First-principles data

Calculations on the N_{O}-N_{O} complex in anatase titanium dioxide (charge -1, spin 1/2, about C1 symmetry, nucleus: Ti with 5 O at 1.92 to 2.00 Å and 1 N at 1.97 Å, 1.97 Å from the atom with the most spin) with DD-PBE0 on HSE06 geometries (remark: this charge is never the stable one; the sign means little, as η is near 1) yield a quadrupole coupling constant eQV_zz/h for titanium-47 of -14.2 MHz.
With HSE, we obtain for the point defect Co_{Ti} in tetragonal STO in I4/mcm, no. 140 (charge -1, spin 2, about C1 symmetry, nucleus: Ti with 6 O at 1.88 to 2.05 Å, 3.89 Å from the atom with the most spin) (remark: not checked against measurements; the ground state is unsure; some of the distortion may be the host's own) a quadrupole coupling constant eQV_zz/h for titanium-47 of 4.54 MHz and a nuclear quadrupole coupling asymmetry η of 0.79.
With r2SCAN on HSE06 geometries, we obtain for the Y_{Al}-Ti_{Al} complex in wurtzite aluminum nitride in P6₃mc, no. 186 (charge -1, spin 1, about Cs symmetry, nucleus: Ti with 5 N at 2.04 to 2.69 Å, part of the defect and with the most spin) (remark: not checked against measurements) a quadrupole coupling constant eQV_zz/h for titanium-47 of 8.35 MHz.